r2SCAN predicts that a N–vacancy defect pair (N<sub>O</sub>–v<sub>O</sub>) in β-gallium oxide (net charge -1, O site (CN = 4) + O site (CN = 3), symmetry C1) has a defect bond length d_N-Ga (shortest) of 1.857 angstrom and a net μ<sub>spin</sub> of 0 Bohr magnetons.